formula  system  theory  remark  transition-state destabilisation relative to the clean surface, both energies referenced to the gas (positive = less stable) [eV]
the reaction SiCH3* → CH3* + Si* on Mo(110) precovered with 12.5 C per nm²  1.12 nm² cell  rev-vdW-DF2  this method missed its lab check on clean surfaces' barriers; the layer has a lower arrangement that the search missed; the barrier may be too high, as the path starts above the reactants' lowest state; the surface itself rearranges; counts from the reactant's rearranged layer; the top may be too high, as its layer is in a higher form than the reactant's; may include a further rebuilding of the surface; the barrier may be too low, as DFT didn't follow the whole path  0.10
the reaction Ru(dmbd)(CO)3* → Ru(CH3C(CH)C(CH2)CH3)(CO)3* + H* on Ru(0001) precovered with 5.0 O per nm²  1.59 nm² cell, dmbd: 2,3-dimethylbutadiene  r2SCAN+rVV10//rev-vdW-DF2  the same calculation in rev-vdW-DF2 missed its lab check on clean surfaces' barriers; it binds differently on the clean surface  1.66